Compound  Space group  Case  Method  Remark  Result
MgIrZn2O6  R3  -  DFT (PBEsol)  -  density of electronic states g(E) within roughly 0.2 eV on either side of the Fermi level 0.618 states/eV per atom
Sc₄Fe  I4/m, No. 87  -  r2SCAN meta-GGA  -  density of electronic states g(E) within roughly 0.2 eV on either side of the Fermi level 0.856 states/eV per atom
PtCoPb2O6  R-3  -  r2SCAN meta-GGA  -  density of electronic states g(E) within roughly 0.2 eV on either side of the Fermi level 0.466 states/eV per atom; spin polarization near the Fermi level -5.12 %; largest local magnetic moment (spin contribution) 2.708 Bohr magnetons
Y₄HfRh₅  P4/mmm, No. 123  -  HLE17  -  density of electronic states g(E) within roughly 0.2 eV on either side of the Fermi level 0.510 states/eV per atom
Ba₂PtFeZn₆  Fm3̄m, No. 225  at 4 GPa  DFT (PBEsol)  -  density of electronic states g(E) within roughly 0.2 eV on either side of the Fermi level 0.500 states/eV per atom
Hf2WS5Te  P3m1  -  DFT-LDA  doubtful  density of electronic states g(E) within roughly 0.2 eV on either side of the Fermi level 0.276 states/eV per atom
AgScInAl  Pmmm, No. 47  +1.5% uniaxial deformation along [010], cell otherwise fixed  DFT-LDA  -  density of electronic states g(E) within roughly 0.2 eV on either side of the Fermi level 0.559 states/eV per atom; average vF 5.885 10⁵ m/s
MgLaCu  C2/m, No. 12  at 2 GPa  AM05  -  density of electronic states g(E) within roughly 0.2 eV on either side of the Fermi level 0.889 states/eV per atom
CuPt-ordered In2AsSb  R3m  at 4 GPa  rMS-RPBEl  -  density of electronic states g(E) within roughly 0.2 eV on either side of the Fermi level 0.027 states/eV per atom
Lu₃ScGe₄  Cm, No. 8  under biaxial strain of +2% in the (010) plane  TASK  doubtful: the average over energy may be far from the value at the Fermi level itself, and can even change the other way  density of electronic states g(E) within roughly 0.2 eV on either side of the Fermi level 0.367 states/eV per atom
Zr₃AlN  Cmcm, No. 63  -  HSE06 hybrid DFT  -  density of electronic states g(E) within roughly 0.2 eV on either side of the Fermi level 0.387 states/eV per atom
VCo₂Pb  Fm3̄m, No. 225  -  HSE06 hybrid DFT  doubtful: the cell isn't fully relaxed  density of electronic states g(E) within roughly 0.2 eV on either side of the Fermi level 0.616 states/eV per atom; spin polarization near the Fermi level -55.64 %; largest local magnetic moment (spin contribution) 1.539 Bohr magnetons
HfTiTe₄  P2/m, No. 10  -  r2SCAN meta-GGA  -  density of electronic states g(E) within roughly 0.2 eV on either side of the Fermi level 0.323 states/eV per atom
TiPdGeSi  Pmn2₁, No. 31  keeping the TiNiGeSi lattice  optPBE-vdW  -  density of electronic states g(E) within roughly 0.2 eV on either side of the Fermi level 0.339 states/eV per atom
NiFe₃O₆  Cmmm, No. 65  uniaxial strain ∥ [001]: -4.5%  PBEsol+SOC  -  density of electronic states g(E) within roughly 0.2 eV on either side of the Fermi level 0.763 states/eV per atom; largest local magnetic moment (spin contribution) 2.997 Bohr magnetons; largest orbital moment magnitude on any atom 0.077 Bohr magnetons
Y₃Zn₂Ga  P3̄m1, No. 164  -  HSE06 hybrid DFT  -  density of electronic states g(E) within roughly 0.2 eV on either side of the Fermi level 0.589 states/eV per atom; GH 39.06 GPa; polycrystalline Young's modulus (Hill) 97.71 GPa; elastic tensor component C11 131.9 GPa; elastic tensor component C12 39.90 GPa; elastic tensor component C13 27.07 GPa
Ti2AuAg  Pmma  -  AM05  -  density of electronic states g(E) within roughly 0.2 eV on either side of the Fermi level 0.571 states/eV per atom
Pt₆Se  R3̄m, No. 166  -  r2SCAN meta-GGA  -  density of electronic states g(E) within roughly 0.2 eV on either side of the Fermi level 0.617 states/eV per atom
Al₃BN₃Sb  Amm2, No. 38  -  DFT-LDA  -  density of electronic states g(E) within roughly 0.2 eV on either side of the Fermi level 0.151 states/eV per atom
Sr2PdLiAs2  P-6m2  +1% uniaxial strain along [010], other dimensions held  DFT (PBEsol)  -  density of electronic states g(E) within roughly 0.2 eV on either side of the Fermi level 0.591 states/eV per atom; strain energy Es 0.859 meV/atom; stress along the uniaxial loading direction (positive for tension) 1.193 GPa
TiB  Pnma, No. 62  -  BEEF-vdW  -  density of electronic states g(E) within roughly 0.2 eV on either side of the Fermi level 0.511 states/eV per atom
alpha′-Ag₃In  -  uniaxial strain ∥ [110]: +1.2%  SCAN  -  density of electronic states g(E) within roughly 0.2 eV on either side of the Fermi level 0.283 states/eV per atom; average vF 12.81 10⁵ m/s
Ru₂CoPt₄Ti  P4/mmm, No. 123  -  DFT-LDA  not the ground state  density of electronic states g(E) within roughly 0.2 eV on either side of the Fermi level 1.218 states/eV per atom; spin polarization near the Fermi level -20.33 %; largest local magnetic moment (spin contribution) 1.665 Bohr magnetons
V₂RhPd  P4/mmm, No. 123  -  DFT (PBEsol)  -  density of electronic states g(E) within roughly 0.2 eV on either side of the Fermi level 0.971 states/eV per atom; average vF 3.701 10⁵ m/s; GH 109.5 GPa; polycrystalline Young's modulus (Hill) 284.8 GPa; elastic tensor component C11 461.8 GPa; elastic tensor component C12 92.16 GPa